Simulation summary

Sc3NiSi5 [Cmmm] / DFT (r2SCAN) / crystal density: 3.75 g cm⁻³ / decomposition energy (negative if stable): 9 meV per atom / energy of cohesion: 5.18 eV atom⁻¹ / total density of states (TDOS) at E_F: 0.37 per eV per atom
SrCdGa [P-6m2] / DFT (r2SCAN) / magnetization M: 0.00 μB/atom
hexagonal LiCrSe₂ [No. 186] / DFT (r2SCAN) / magnetization M: 0.75 μB/atom
orthorhombic MgAlSbSe [No. 31] / r²SCAN+rVV10 / atomic volume: 27.8 Å³ per atom